Computed values

a Si dangling bond (backed by three N) with P in place of the Si near the interface of Si3N4 on the polar faces of GaN (depth 1.0 Å in a-Si<sub>3</sub>N<sub>4</sub> from interface 2 with the N face (000-1) of GaN) was studied in TASK (remark: one site in one model; shallow levels aren't counted; a nearby site is lower; a lower state of another sort isn't counted), where its stable charge with the Fermi level at the VBM of GaN equals 2 e and its stable charge with the Fermi level at the CBM of GaN equals -1 e.
Within HISS, a single nitrogen vacancy near the interface of fully strained Al<sub>0.25</sub>Ga<sub>0.75</sub>N on (0001)-oriented GaN (1.6 Å into the GaN from interface 1 (Ga-face (0001) GaN against Al<sub>0.25</sub>Ga<sub>0.75</sub>N), site bonded to 4 Ga) (remark: one site in one model; shallow levels aren't counted) is found to have a stable charge with the Fermi level at the VBM of GaN of 3 e and a stable charge with the Fermi level at the CBM of GaN of -1 e.
an interface-adjacent H interstitial at the coherent Al<sub>0.5</sub>Ga<sub>0.5</sub>N/GaN(0001) heterointerface (2.4 Å into the Al0.5Ga0.5N from interface 1, the Ga face, (0001), of GaN against Al0.5Ga0.5N, bonded to 1 N at charge +1, bonded to 2 Al + 1 Ga at charge -1) was studied in TASK (remark: one site in one model; shallow levels aren't counted; its depth differs with its charge), where its stable charge with the Fermi level at the VBM of GaN equals 1 e and its stable charge with the Fermi level at the CBM of GaN equals -1 e.
Within DFT-HSE06, interstitial hydrogen close to the interface between Al<sub>2</sub>O<sub>3</sub> and GaN(0001) (interface 2: amorphous Al<sub>2</sub>O<sub>3</sub> on the (000-1) N-terminated face of GaN, site 4.6 Å into the Al<sub>2</sub>O<sub>3</sub>, bonded to 1 O at q = +1, to 1 Al at q = -1) (remark: one site in one model; shallow levels aren't counted; its depth differs with its charge) is found to have a stable charge with the Fermi level at the VBM of GaN of 1 e and a stable charge with the Fermi level at the CBM of GaN of -1 e.
an N dangling bond (backed by three Ga) with S in place of the N near the interface of Al2SiO5 on GaN(0001) (at a depth of 1.2 Å in GaN, measured from interface 2 between its N face (000-1) and Al<sub>2</sub>SiO<sub>5</sub>) was studied in DFT-HSE06 (remark: one site in one model; shallow levels aren't counted), where its stable charge with the Fermi level at the VBM of GaN equals 1 e and its stable charge with the Fermi level at the CBM of GaN equals 0.00 e.
Within DFT-r2SCAN, a near-interface N dangling bond back-bonded to three Ga for SiO2 on polar GaN faces (1.0 Å into the GaN from interface 2, the N face, (000-1), of GaN against SiO2) (remark: one site in one model; shallow levels aren't counted) is found to have a stable charge with the Fermi level at the VBM of GaN of 0.00 e and a stable charge with the Fermi level at the CBM of GaN of -1 e.
a three-Ga-backed N dangling-bond trap near the HfO<sub>2</sub>-on-GaN(0001) interface (at a depth of 1.3 Å in GaN, measured from interface 2 between its N face (000-1) and HfO<sub>2</sub>) was studied in TASK (remark: one site in one model; shallow levels aren't counted; the defect moves or rebonds away from this site), where its stable charge with the Fermi level at the VBM of GaN equals 1 e and its stable charge with the Fermi level at the CBM of GaN equals -1 e.